Simulation summary

Hg3TiSe2F6 (P-3m1) | hybrid DFT (HSE06) | computed least direct gap 4.16 eV
In3Se4 (R-3m) | linear response in PBEsol | electron-phonon coupling λ 0.43
rhombohedral Sr$_2$PH (R$\bar{3}$m, No. 166) | DD-r²SCANH with spin-orbit coupling | excess of the least direct gap over the band gap by DD-r2SCANH 0.11 eV
thortveitite (Sc$_2$Si$_2$O$_7$) (C2/m, No. 12) | r²SCAN+rVV10 | density 3.41 g/cm³ | energy above competing phases -34 meV/atom | cohesive energy 6.95 eV/atom; vs observed: density = 3.39 g/cm³
orthorhombic TaVO$_5$ (Cmcm, No. 63) | r²SCAN, of the electrons alone, at long wavelengths | refractive index 2.057 | birefringence 0.137
tetragonal LiTi$_3$N$_4$ (I4/mmm, No. 139) | DFT (r2SCAN) | energy of formation -1.7 eV/atom
Cs2Ti2O5 (C2/m) | hybrid DFT (HSE06) | net moment 0.0 μB/atom
rhombohedral CsGeBr$_3$ (R3m, No. 160) | r²SCAN+rVV10, for one domain at 0 K | size of the longitudinal piezoelectric coefficient d along c 28.6 pC/N
Pd3C2O2 (P-31m) | r²SCAN+rVV10 | energy of formation -0.4 eV/atom
C15 HfZn$_2$ (Fd$\bar{3}$m, No. 227) | DFT-PBEsol | net moment 0.2 μB/atom
triclinic NaSbBr$_2$F$_2$ (P1, No. 1) | DFT (r2SCAN) | energy of formation -1.8 eV/atom
orthorhombic Y$_2$CoRuGa (Imm2, No. 44) | DFT (r2SCAN) | density 6.95 g/cm³ | energy above competing phases 50 meV/atom | cohesive energy 4.83 eV/atom | states at Fermi level 0.64 per eV per atom
monoclinic LaCuTeS (P2$_1$/c, No. 14) | DFT (r2SCAN) | energy of formation -1.5 eV/atom
SrWO3 (Pm-3m) | DFT-PBEsol | density 8.52 g/cm³ | states at Fermi level 0.31 per eV per atom
monoclinic Li$_3$AlF$_6$ (C2/m, No. 12) | DFT (r2SCAN) | density 2.83 g/cm³ | energy above competing phases 48 meV/atom | cohesive energy 4.79 eV/atom
orthorhombic CsSrBr$_3$ (Pnma, No. 62) | hybrid DFT (HSE06) | computed band gap 5.8 eV
tetragonal LaTc$_2$Ga$_2$B (P4/mmm, No. 123) | DFT-PBEsol | energy of formation -0.5 eV/atom
triclinic RbVTeO$_6$ (P1, No. 1) | DFT (r2SCAN) (remark: without LO-TO splitting) | top optical phonon 988 cm-1
Mg2SiTe4 (I-4) | r²SCAN+rVV10 | energy of formation -0.6 eV/atom
cubic TaVRu$_2$ (Fm$\bar{3}$m, No. 225) | DFT (r2SCAN) | net moment 0.0 μB/atom
LiSnS2 (R-3m) | r²SCAN+rVV10 | volume 19 Å³/atom
Zr5Hg3N (P63/mcm) | a learned potential, quasi-harmonic to first order, on a structure that the potential relaxed and DFT didn't | mean linear thermal expansion at 300 K by a learned potential 9.8 10⁻⁶/K | mean Grüneisen parameter at 300 K by a learned potential 1.87 | thermal pressure coefficient at 300 K by a learned potential 3.79 MPa/K | thermal expansion along a at 300 K by a learned potential 5.7 10⁻⁶/K | thermal expansion along b at 300 K by a learned potential 5.7 10⁻⁶/K | thermal expansion along c at 300 K by a learned potential 18.0 10⁻⁶/K
orthorhombic Rb$_3$NbTe$_4$ (Cmc2$_1$, No. 36) | r²SCAN+rVV10 (remark: without LO-TO splitting) | top optical phonon 265 cm-1
trigonal BaTi$_3$Se$_6$ (P$\bar{3}$1m, No. 162) | DFT-PBEsol | net moment 0.0 μB/atom